First-principles data

1. fluorinated m-HfO₂(1̄11) at a coverage of 18.3 F atoms nm⁻², intact adsorbed HfI4, adsorbed at a surface density of 0.76 × 10¹⁴ per cm²: r²SCAN on r²SCAN+rVV10 geometries (remark: the surface is metastable, as it has a lower form; at best metastable, as a reacted form is lower; a bond of the surface opens) change in vacuum level on adsorption (after minus before) 0.31 eV
2. bare (100)-oriented silicon surface with asymmetric dimers in a primitive (2×2) pattern, adsorbed product of the step Ti(NMe2)4 → Ti(NMe2)3* + NMe2*, adsorbed at a surface density of 0.85 × 10¹⁴ per cm²: r²SCAN on r²SCAN+rVV10 geometries (remark: the product may have lower forms) change in vacuum level on adsorption (after minus before) -1.63 eV
3. OH- and H-passivated Ge(100)-2×1 (one of each per dimer, OH lining one side of the row and H the other), adsorbed product of the step O-H* + SiCl4 → O-SiCl3* + HCl, adsorbed at a surface density of 0.78 × 10¹⁴ per cm²: r²SCAN on r²SCAN+rVV10 geometries (remark: the product may have lower forms) change in vacuum level on adsorption (after minus before) 0.32 eV
4. α-quartz SiO₂(101̄0) bearing 7.6 vicinal Si-OH per nm², adsorbed product of the step O-H* + WF6 → O-WF5* + HF, adsorbed at a surface density of 0.76 × 10¹⁴ per cm²: r²SCAN on r²SCAN+rVV10 geometries (remark: the product may have lower forms) change in vacuum level on adsorption (after minus before) 0.25 eV
5. non-crystalline Ta₂O₅ carrying 4.7 OH per nm² of surface, reacted SiMe3Cl (split into C3H9Si (on O) and Cl (with no bond to the surface)), adsorbed at a surface density of 0.79 × 10¹⁴ per cm²: r²SCAN on r²SCAN+rVV10 geometries (remark: one small patch, and a learned potential made the glass; the surface is metastable, as it has a lower form; other products may be lower) change in vacuum level on adsorption (after minus before) 1.01 eV
6. hydroxyl-covered MgO(111) bearing 13.1 bridge-bonded OH per nm², adsorbed product of the step O-Mg(C5H5)* + O3 → O-Mg(C5H5O3)* (earlier: MgCp2 binds at O-H and loses Cp as CpH), adsorbed at a surface density of 1.09 × 10¹⁴ per cm²: r²SCAN on r²SCAN+rVV10 geometries (remark: the product may have lower forms) change in vacuum level on adsorption (after minus before) 2.76 eV
7. pristine AlN(101̄0), adsorbed product of the step Ti(NMe2)4 → Ti(NMe2)3* + NMe2*, adsorbed at a surface density of 1.08 × 10¹⁴ per cm²: r²SCAN on r²SCAN+rVV10 geometries (remark: the product may have lower forms) change in vacuum level on adsorption (after minus before) -1.14 eV
8. bare (110) surface of rutile TiO₂, adsorbed product of the step H2S → SH* + H* (H2S dissociates at a bond to H), adsorbed at a surface density of 0.87 × 10¹⁴ per cm²: r²SCAN on r²SCAN+rVV10 geometries (remark: the product may have lower forms) change in vacuum level on adsorption (after minus before) -0.12 eV
9. OH- and NH-covered beta-phase Si₃N₄(0001) (6.0 and 6.0 per nm², respectively), intact adsorbed AlMe2Cl, adsorbed at a surface density of 0.67 × 10¹⁴ per cm²: r²SCAN on r²SCAN+rVV10 geometries (remark: the surface is metastable, as it has a lower form; a bond of the surface opens) change in vacuum level on adsorption (after minus before) 0.51 eV
10. hydroxyl-covered monoclinic ZrO₂(1̄11) with a bridging OH density of 4.5 × 10¹⁴ cm⁻², intact adsorbed BuSH, adsorbed at a surface density of 0.75 × 10¹⁴ per cm²: r²SCAN on r²SCAN+rVV10 geometries (remark: at best metastable, as a reacted form is lower; a bond of the surface opens) change in vacuum level on adsorption (after minus before) -0.17 eV
11. non-crystalline Al₂O₃ carrying 7.2 OH per nm² of surface, intact adsorbed Hf(OiPr)4, adsorbed at a surface density of 0.45 × 10¹⁴ per cm²: r²SCAN on r²SCAN+rVV10 geometries (remark: one small patch, and a learned potential made the glass; the surface is metastable, as it has a lower form) change in vacuum level on adsorption (after minus before) -0.22 eV
12. (2×1)-reconstructed Si₀.₅Ge₀.₅(100) with each dimer atom capped by a single Cl, reacted Cl2 (split into 2 × Cl (on Si)), adsorbed at a surface density of 0.82 × 10¹⁴ per cm²: r²SCAN on r²SCAN+rVV10 geometries (remark: one random arrangement of the alloy; other products may be lower) change in vacuum level on adsorption (after minus before) -0.05 eV
13. pristine In₀.₅Ga₀.₅As(110), intact adsorbed H2O2, adsorbed at a surface density of 0.69 × 10¹⁴ per cm²: r²SCAN on r²SCAN+rVV10 geometries (remark: the alloy is an ordered stand-in; at best metastable, as a reacted form is lower) change in vacuum level on adsorption (after minus before) 0.13 eV